{"formula": "Si0.5Ge0.5(100) (2×1) reconstruction with one H on each atom of the dimers", "case": "etch step (*Ge)(*GeH)(*Si)SiH + H2O(g) → (*Ge)(*GeH)(*Si)Si(OH) + H2(g) (H2O replacing H), one Si at the site coordinated before the step to H at 1.49 Å, Si at 2.36 Å and Ge at 2.40 and 2.45 Å, 1.22 nm² simulation cell", "xc": "transition-state theory on ωB97M-V//r²SCAN+rVV10 with a CCSD(T) cluster correction", "remark": "r2SCAN+rVV10 missed its lab check on barriers; one random arrangement of the alloy", "log10 r (r in s⁻¹ per free site) from the gas phase at 1 Torr, 25 °C": -23.7, "log10 r (r in s⁻¹ per free site) from the gas phase at 1 Torr, 250 °C": -12.4, "log10 r (r in s⁻¹ per free site) from the gas phase at 1 Torr, 600 °C": -6.2, "log10 of the surface reaction rate constant in s⁻¹ at 25 °C, from the adsorbed state": -17.9, "log10 of the surface reaction rate constant in s⁻¹ at 250 °C, from the adsorbed state": -5.2}
{"formula": "m-HfO2", "case": "hafnium-site titanium adjacent to oxygen-site carbon, lowest-energy configuration for each charge state", "xc": "DFT (r2SCAN)", "remark": "not checked against measurements", "P_min (q = +2, E_F at VBM), lowest principal value of the elastic dipole tensor P_ij (P > 0 for expansion) [eV]": -7.2, "intermediate principal value of the elastic dipole tensor (positive = expansive) for charge state +2, Fermi level at the VBM [eV]": -5.4, "elastic dipole tensor, max. principal value (q = +2, E_F at VBM, > 0 for expansion) [eV]": 2.8}
{"formula": "P on S's site in free-standing monolayer GeS (puckered)", "xc": "r²SCAN+rVV10", "remark": "such values missed their lab check", "ε(+/0) − E_v [eV]": -0.14, "E_c − ε(+/0) [eV]": 2.12, "ε(+1/0) − E_vac [eV]": -5.48, "ε(0/−) − E_v [eV]": 0.83, "E_c − ε(0/−) [eV]": 1.15, "ε(0/-1) − E_vac [eV]": -4.51}
{"formula": "cubic Y2O3", "case": "yttrium-site ruthenium, site 8a, first coordination shell 6 × O, average site–O distance 2.28 Å", "xc": "hybrid DFT (HSE06)", "remark": "less sure for a partly filled d or f shell; a charge may not be stable; the carriers may be the host's own; the host's gap may be too narrow", "ε(3−/4−) − E_v [eV]": 5.60, "E_c − ε(3−/4−) [eV]": 0.05}
{"formula": "sphalerite-structure Ga0.75Sc0.25N:Gd (16.7 at.% of cations)", "case": "unstressed, disorder represented by a single Ga28Sc12Gd8N48 quasirandom cell", "xc": "DFT (r2SCAN)", "remark": "not checked against measurements", "unit-cell edge length a [Å]": 4.728}
{"formula": "Si(111), with one H on each top Si atom", "case": "etch step (*Si)GeH(OH)2 + HF(g) + H2O(g) → *SiH + GeHF(OH)2(g) + H2O(g) (HF breaking the last Ge-Si back bond, with H2O as the proton's relay), 1.15 nm² cell", "xc": "r²SCAN+rVV10", "remark": "its k-points omit Γ, so the gap may be too wide", "vacuum-referenced highest occupied eigenvalue of the slab prior to the step [eV]": -5.11, "E_LUMO − E_vac of the slab before reaction [eV]": -3.68, "position of the slab's highest occupied electronic level after the step and loss of any gaseous product (vacuum level set to zero) [eV]": -5.05, "slab LUMO energy vs. vacuum after reaction, with any gas-phase product removed [eV]": -3.62}
{"formula": "N on O's site in amorphous In-Ga-Zn oxide (In:Ga:Zn = 3:1:2)", "case": "at an O site originally bonded to Ga at 1.80 Å, In at 2.07 Å, In at 2.24 Å", "xc": "HSE06 (relaxed in HSE06)", "remark": "a learned potential made the glass; not checked against measurements, and a related check on crystals missed; the RPA puts such levels lower in energy; one site in one model", "E_c − ε(+/−) [eV]": 0.35}
{"formula": "SiO2 on Si(110)", "case": "Si atom (bonded to 3 O at 1.63 to 1.64 Å and 1 Si at 2.55 Å; 1.4 Å from the defect's centre; 4.5 Å into the amorphous SiO2 from the interface) at an O vacancy (charge 0; 5.5 Å into the amorphous SiO2 from the interface) in a stack", "xc": "r²SCAN ΔSCF on HSE06 geometries", "remark": "atoms' shifts narrowly missed their lab check; one small model of the interface; the frozen core made Si's shifts 12% too large in test molecules", "Si 2p chemical shift relative to the same atom in the absence of the defect [eV]": -0.62}